Simulation summary

- bare Mo(110) versus amorphous SiO2 with 4.1 OH per nm², initial uptake of MoOCl4 after the inhibitor ethanol (100 Pa; a full layer wherever it stays), precursor at 10 Pa: transition-state theory on optB88-vdW//r2SCAN+rVV10 (no better than guessing on published processes) (remark: r2SCAN+rVV10 missed its lab check on sticking probabilities; first steps on ideal surfaces, not a film's selectivity; one patch of a glass that a learned potential made; the slab has a lower form; this approach missed its lab check on selectivity; uptake on Mo(110) is rough) log10 of the uptake rate on Mo(110) over that on SiO2 (250 °C) 1.1
- acac(ads) + N₂H₄(ads) → Hacac(ads) + NH₂NH(ads) on Ru(0001), Hacac: acetylacetone (enol), acac: acetylacetonate: harmonic transition-state theory on rev-vdW-DF2 (remark: this method missed its lab check on barriers; close to its periodic image, so may depend on the cell's size) log10 of the backward rate constant in s⁻¹ (300 °C, per site at unit coverages) 10.7
- HfO₂ in the tetragonal P42/nmc phase with 6.25% titanium substitution on the cation sublattice, epitaxially strained to the (001) plane of the polar phase at 0% biaxial strain, in its own lowest-energy orientation, single Hf₃₀Ti₂O₆₄ SQS: DFT (r2SCAN) (remark: the same calculation in r2SCAN+rVV10 missed its lab check; the tetragonal cell is distorted, and is tetragonal only on average) mean static permittivity (at fixed strain) 35.0, static permittivity normal to the film (at fixed strain, with its fourfold axis in the film's plane) 43.5, lowest principal static permittivity (at fixed strain) 18.7, middle principal static permittivity (at fixed strain) 35.8, highest principal static permittivity (at fixed strain) 50.6
- decomposition step of surface-bound cyclic C(CHCH₃)CHCH(O)CHCHCH to cyclic C(CHCH₂)CHCH(O)CHCHCH plus adsorbed H on Mo(111): r2SCAN+rVV10//rev-vdW-DF2 (remark: the same calculation in rev-vdW-DF2 missed its lab check) activation barrier from the adsorbed reactant 0.30 eV